First-principles data

With r2SCAN+rVV10, we obtain for trigonal Ge₂Te₃ in P3̄1m a density of 5.22 g/cm³ and a cohesive energy of 3.15 eV/atom.

With DFT (r2SCAN), we obtain for cubic Hf₃N₄ in I4̄3d a density of 13.02 g/cm³, an energy above competing phases of 87 meV/atom and a cohesive energy of 7.25 eV/atom. When Hf3N4 (I-43d) is measured, the density is 13.06 g/cm³ (cubic (c-Hf3N4)).

With r2SCAN+U, we obtain for monoclinic Nb₂MoO₆ in P2/c a density of 5.84 g/cm³ and an energy above competing phases of 72 meV/atom.

With DFT (r2SCAN), we obtain for triclinic Sc₂ZrO₅ in P1̄ (spin polarization neglected) a density of 4.62 g/cm³ and a cohesive energy of 7.27 eV/atom.

With DFT (r2SCAN), we obtain for monoclinic LuZrO₃F in P2₁ a density of 7.66 g/cm³, an energy above competing phases of 42 meV/atom and a cohesive energy of 7.14 eV/atom.

With DFT (r2SCAN), we obtain for orthorhombic NbGe₆ in I222 a density of 6.22 g/cm³, an energy above competing phases of 155 meV/atom, a cohesive energy of 4.23 eV/atom and a states at Fermi level of 0.27 per eV per atom.

With DFT (r2SCAN), we obtain for hexagonal BaCaPtAs₂ in P6₃mc a density of 6.70 g/cm³, an energy above competing phases of 129 meV/atom, a cohesive energy of 4.19 eV/atom and a states at Fermi level of 0.54 per eV per atom.

Calculations on tetragonal V₃Mn₂₀C₆ in I4/mmm with DFT (r2SCAN) yield a density of 7.17 g/cm³, an energy above competing phases of 166 meV/atom, a cohesive energy of 4.29 eV/atom and a states at Fermi level of 0.57 per eV per atom.

Calculations on MnFeBO4 in Pnma with r2SCAN+U yield a density of 4.61 g/cm³.

Calculations on orthorhombic Ag₂ZrGa in Pmma with DFT (r2SCAN) yield a density of 8.55 g/cm³, an energy above competing phases of 22 meV/atom, a cohesive energy of 3.91 eV/atom and a states at Fermi level of 0.40 per eV per atom.

Calculations on cubic MnCoAs in F4̄3m with DFT (r2SCAN) yield a density of 7.38 g/cm³, an energy above competing phases of 83 meV/atom, a cohesive energy of 3.86 eV/atom and a states at Fermi level of 0.58 per eV per atom.

With DFT (r2SCAN), we obtain for MgSi2C2O in R3m a density of 3.27 g/cm³, an energy above competing phases of 73 meV/atom and a cohesive energy of 5.97 eV/atom.

With DFT (r2SCAN), we obtain for tetragonal ScTi₂C₂N in I4/mmm a density of 4.68 g/cm³, an energy above competing phases of 71 meV/atom, a cohesive energy of 6.88 eV/atom and a states at Fermi level of 0.10 per eV per atom.

With DFT (r2SCAN), we obtain for Mg3Mn2N4 in P1 a density of 4.23 g/cm³, an energy above competing phases of 72 meV/atom and a cohesive energy of 4.17 eV/atom.

With r2SCAN+rVV10, we obtain for tetragonal Nb₃InBi in P4mm a density of 9.45 g/cm³, an energy above competing phases of 66 meV/atom, a cohesive energy of 5.13 eV/atom and a states at Fermi level of 0.58 per eV per atom.

Calculations on TiNi6Si in P4/mmm with DFT (r2SCAN) yield a density of 8.16 g/cm³, an energy above competing phases of 6 meV/atom, a cohesive energy of 5.10 eV/atom and a states at Fermi level of 0.31 per eV per atom.